Calculated properties

Calculations on the (101) surface of Ta5B2P [I4/mcm] (ending in half a plane of P over Ta) with r2SCAN yield a surface energy σ of 3.32 J/m².
With r2SCAN+rVV10 with HSE06 band edges, we obtain for O(Br) in RbAuBr4 (rubidium tetrabromoaurate) [P21/c, no. 14] (defect on 4e at 0.46, 0.7, 0.33, at the chemical potentials of the phases the host would decompose to) a defect formation energy at mid-gap of 2.49 eV.
With r2SCAN with HSE06 band edges, we obtain for V(Ge) in GeIn2S4 [Pnma, no. 62] (at the allowed chemical potentials that minimize its formation energy) a charge-state +2 formation energy (EF at the VB maximum) of 1.54 eV and a charge-state -2 formation energy (EF at the VB maximum) of 2.23 eV.
With r2SCAN, we obtain for a (11-2) slab of TaW intermetallic [Cm, no. 8] (TaW termination above TaW) a surface energy averaged over both terminations of 3.06 J/m² and an average isotropic surface stress (positive = tensile) of 4.0 N/m.